DFT results

With r2SCAN, we obtain for Ni$_{12}$Al$_4$C (space group P4/mmm, #123) a modulus of rigidity of 92.3 GPa, an E of 240 GPa, a lateral contraction ratio ν of 0.30, a crystal density of 7.43 g/cm3, a bulk modulus (K) of 201 GPa and a universal anisotropy factor A$_U$ of 0.50.
With r2SCAN, we obtain for TlGd2CuS4 (space group Cmcm) a ΔH$_f$ of -1.7 eV/atom.
Calculations on Rb$_2$CrI$_2$Cl$_2$ (space group Cmce, #64) with r2SCAN+U+rVV10 yield a distance to the convex hull of 0.0 meV atom⁻¹, a crystal density of 3.89 g/cm3 and a ΔE$_f$ with SOC of -1.592 eV/atom.
With r2SCAN+rVV10, we obtain for Cs$_2$SrTa$_6$Cl$_{18}$ (space group R-3, #148) a ΔH$_f$ of -1.9 eV/atom.
Calculations on Mn$_2$VO$_4$(OH) (space group Pnma, #62) with r2SCAN+U yield a ΔH$_f$ of -2.1 eV/atom.
With r2SCAN, we obtain for Y$_3$Fe$_2$Si$_3$ (space group Cmcm, #63) a V$_{zz}$(Fe) of 2.58 ×10²¹ V/m² and an EFG asymmetry parameter η at the Fe site of 0.55.
Calculations on Cs$_2$NaUBr$_6$ (space group Fm-3m, #225) with r2SCAN+U yield an average Bader charge of Cs of 0.89 e, an average Bader charge of Na of 0.87 e, an average Bader charge of U of 2.00 e and an average Bader charge of Br of -0.78 e.
With r2SCAN+U, we obtain for Ni$_3$OF$_5$ (space group P1, #1) a [1−10] hole mass of 3.4 m₀, a m$_h$* (14° from c) of 18 m₀ and an effective mass of holes in a direction inclined at 20° to [110] of 32 m₀.
With r2SCAN, we obtain for ordered Sr$_{0.2}$Ca$_{0.8}$Sn$_3$ (space group P4/mmm, #123) an unscreened intraband plasma energy of 4.80 eV, a lowest unscreened intraband plasma energy over electric-field directions of 4.73 eV, a lowest plasmon excitation energy of 13.19 eV, a plasmonic figure of merit −ε′/ε″ at 633 nm of 1.6, a solar absorptivity of the opaque material of 17 % and a T$_{vis}$ of a 10 nm film of 18 %.
With r2SCAN, we obtain for IrZnGe (space group P4/nmm, #129) a per-atom electron population of the occupied Ir(5d) states of 8.2, an occupied Ir 5d band center relative to the Fermi level of -3.48 eV, a per-atom electron population of the occupied Zn(3d) states of 10, an occupied Zn 3d band center relative to the Fermi level of -7.57 eV, a per-atom electron population of the occupied Ge(4s) states of 1.6 and an occupied Ge 4s band center relative to the Fermi level of -9.25 eV.
Calculations on SrPt$_3$Cu$_2$ (space group P6/mmm, #191) with r2SCAN yield a size of the Cu NMR quadrupolar coupling C$_Q$ of 30.3 MHz and a position of the highest-frequency peak in the copper NQR spectrum of 15.1 MHz.
With r2SCAN, we obtain for TiV2Ir (space group Ama2) a N(E$_F$) including spin-orbit coupling of 0.74 per eV per atom and a cohesive energy per atom with spin-orbit coupling (SOC) of 5.66 eV/atom.
Calculations on Ba$_2$Ag$_4$SbAs$_3$ (space group P-4m2, #115) with HSE06 yield a calculated E$_g$^SOC of 0.00 eV.
With r2SCAN, we obtain for Nb$_4$ZnGe (space group P4/mcc, #124) a mean imaginary part of the interband dielectric function from 800 to 2500 nm of 41.
With r2SCAN, we obtain for Na$_4$LiPa$_3$S$_8$ (space group R-3m, #166) a bulk resistivity times mean free path along the axis where the product is largest of 144 ×10⁻¹⁶ Ω m² and a transport spin polarization P$_t$ of 100 %.
Calculations on Y$_4$PtGa$_{12}$ (space group Im-3m, #229) with r2SCAN yield an Y 4d partial density of states at the Fermi level per eV per Y atom of 0.23, a Pt 5d partial density of states at the Fermi level per eV per Pt atom of 0.085, a Ga 4s partial density of states at the Fermi level per eV per Ga atom of 0.049 and a Ga 4p partial density of states at the Fermi level per eV per Ga atom of 0.13.
Calculations on WMo3Te2Se4S2 (space group P3m1) with r2SCAN+rVV10 yield a shortest Mo–S distance of 2.44 angstrom, a shortest Mo–Se distance of 2.53 angstrom and a shortest W–Te distance of 2.69 angstrom.
Calculations on Cu$_6$TiMoSe$_8$ (space group P-42m, #111) with r2SCAN yield an interband absorption onset energy of 0.41 eV, a solar absorptivity of the opaque material of 69 %, a T$_{vis}$ of a 10 nm film of 54 %, an energy width ΔE of the hyperbolic window of 0.00 eV and a mean imaginary part of the interband dielectric function from 800 to 2500 nm of 5.2.
With r2SCAN, we obtain for ScPtAu$_2$ (space group I4/mmm, #139) a wavelength of the reflectance dip of 460 nm and a reflectance at the dip of 49 %.
With r2SCAN+U, we obtain for MnGeTeO$_6$ (space group P312, #149) a Curie-Weiss temperature θ$_{CW}$ of -21 K.
With r2SCAN, we obtain for Sr$_3$IrGe$_3$ (space group Cmcm, #63) a Sr 4d partial density of states at the Fermi level per eV per Sr atom of 0.31, an Ir 5d partial density of states at the Fermi level per eV per Ir atom of 0.70, a Ge 4s partial density of states at the Fermi level per eV per Ge atom of 0.017 and a Ge 4p partial density of states at the Fermi level per eV per Ge atom of 0.42.
Calculations on C$_7$H$_8$CuIN$_2$O$_2$ (space group P-1, #2) with r2SCAN+rVV10 yield an electron effective mass m$_e$* at 30° to [10−1] of 4.1 m₀ and an electron effective mass m$_e$* at 19° to [101] of 8.2 m₀.
Calculations on RbZnPuF6 (space group Imma) with r2SCAN+U yield a shortest Zn–F distance of 2.01 angstrom, a shortest Pu–F distance of 2.31 angstrom and a shortest Rb–F distance of 2.98 angstrom.
Calculations on La$_6$Ru$_2$PdBr$_3$ (space group C2/m, #12) with r2SCAN+rVV10 yield a mean imaginary part of the interband dielectric function from 800 to 2500 nm of 14.